{"formula": "dicobalt hexacarbonyl tert-butylacetylene adsorbed on α-cristobalite SiO2(101) with 4.9 F per nm²", "case": "molecular adsorbate, areal density 0.61 nm⁻²", "xc": "ωB97M-V//r2SCAN+rVV10", "remark": "not checked against measurements", "adsorption energy, defined as E(adsorbate/surface) − E(surface) − E(free adsorbate) [eV]": -0.76}
{"formula": "C54 TiSi2 (131) twin boundary with W substituting for Si", "case": "1.37 solute atoms per square nanometre, a-axis shortest, c-axis longest", "xc": "LAK + Landauer transport", "remark": "the same calculation in r2SCAN missed its lab check on pure metals' clean boundaries; may not be converged", "solute-induced increase in specific grain boundary resistance [fΩ m²]": -0.020, "ASR (area-specific resistance) [fΩ m²]": 1.89, "electron reflection coefficient R (mean) [%]": 54.3, "area-normalised Landauer conductance, G/A [×10¹⁵ S/m²]": 0.2869}
{"formula": "clean TiN(100) slab", "case": "C atom (bonded to H and 2 C; one of 2 alike) of intact adsorbed CoCp(CO)2, θ = 0.86 nm⁻²", "xc": "r2SCAN+rVV10", "remark": "partly dissociated, with a bond stretched by over 18%", "height z (z = 0 at the top heavy atom of the adsorbate-free surface) [Å]": 2.6}
{"formula": "wurtzite AlN", "sg": "P6_3mc", "case": "S_N–Be_Al pair, defect charge +1, Cs point symmetry", "xc": "HSE06 at r2SCAN's lattice", "⟨d(Be–N)⟩ over 2 N neighbors of the defect Be [Å]": 1.631}
{"formula": "reaction cyclo[CH2CH2CHCHCH]* → CpH* + H* on Si-terminated ZrSi2(021) (axes c < a < b)", "xc": "optB88-vdW//rev-vdW-DF2", "remark": "not checked against measurements", "ΔEr (each adsorbed species calculated separately) [eV]": -0.07}
{"formula": "amorphous indium gallium oxide with an atomic In:Ga ratio of 1:2", "case": "O atom (bonded to 1 In and 2 Ga; 2.50 Å from the defect) at interstitial H (charge -1; as H on metal; nearest metals Ga at 1.6 Å, Ga at 2.2 Å, Ga at 2.6 Å, In at 2.8 Å and Ga at 3.1 Å)", "xc": "LAK on r2SCAN geometries", "remark": "such values missed their lab check; a learned potential made the glass; usually not the lowest form at this charge", "¹⁷O NMR quadrupolar coupling parameter C_Q [MHz]": 5.98}
{"formula": "Ni adsorbed on free-standing single-layer 2H-WSe2 with 2% biaxial compressive strain", "xc": "r2SCAN+rVV10", "equilibrium charge state at midgap [e]": 0.00}
{"formula": "amorphous In-Ga-Zn oxide (In:Ga:Zn = 5:1:6)", "case": "O atom (bonded to 3 In and 1 Zn; 3.25 Å from the defect) at an O vacancy (charge 0; the missing O was bonded to 4 Zn; nearest metals Zn at 1.6 Å, Zn at 1.6 Å, Zn at 1.7 Å, Zn at 2.1 Å and Ga at 3.5 Å)", "xc": "r2SCAN meta-GGA", "remark": "such values missed their lab check; a learned potential made the glass", "¹⁷O NMR quadrupolar coupling parameter C_Q [MHz]": 1.63, "EFG tensor asymmetry": 0.89}